Calculated properties

With r2SCAN on HSE06 geometries, we obtain for Zn on Al's site next to Zn on Al's site in alpha-Al2O3 [R-3c] (charge -1, spin 1/2, about C1 symmetry, nucleus: O with 3 Al at 1.83 to 1.96 Å and 1 Zn at 2.14 Å, 2.48 Å from the atom with the most spin) (remark: HSE06, which gave the structure, may spread the hole too far) an electric quadrupole interaction constant eQV_zz/h of O-17 of 1.92 MHz and an atomic spin population (Voronoi partitioning) of 0.124 electrons.
Calculations on a substitutional Al impurity at the Hf site paired with a substitutional Y impurity at the Hf site (AlHf–YHf) in monoclinic HfO2 [P2_1/c] (charge -1, spin 1/2, about C1 symmetry, nucleus: O with 3 Hf at 2.10 to 2.15 Å and 1 O at 2.17 Å, 2.17 Å from the atom with the most spin) with r2SCAN on HSE06 geometries (remark: this charge is never the stable one) yield an electric quadrupole interaction constant eQV_zz/h of O-17 of -5.86 MHz and an atomic spin population (Voronoi partitioning) of 0.425 electrons.